DFT results

Within PBEsol, In9GaPb2 [P4/mmm] (remark: without LO-TO splitting) is found to have a highest optical phonon frequency at Γ of 112 1/cm.

rhombohedral Sn6AuPd [No. 148] was studied in PET-OMat-S (machine-learned potential) (remark: without LO-TO splitting), where its highest optical phonon frequency at Γ equals 161 1/cm.

Within SevenNet-0 (machine-learned potential), KBiSe2 [P4/mbm] (remark: without LO-TO splitting) is found to have a highest optical phonon frequency at Γ of 149 1/cm.

Within EAM (force field), orthorhombic Fe4Au2Ag [No. 65] (remark: without LO-TO splitting) is found to have a highest optical phonon frequency at Γ of 259 1/cm.

Within PBEsol, La4NbAs2Te [P2/m] (remark: without LO-TO splitting) is found to have a highest optical phonon frequency at Γ of 179 1/cm.

Within EAM (force field), monoclinic Co7Pd3 [No. 12] (remark: without LO-TO splitting) is found to have a highest optical phonon frequency at Γ of 273 1/cm.

Within PET-OMat-S (machine-learned potential), orthorhombic RhCoAs2 [No. 26] (remark: without LO-TO splitting) is found to have a highest optical phonon frequency at Γ of 274 1/cm.

rhombohedral Ga4CuCo2Ir [No. 166] was studied in PBEsol (remark: without LO-TO splitting), where its highest optical phonon frequency at Γ equals 223 1/cm.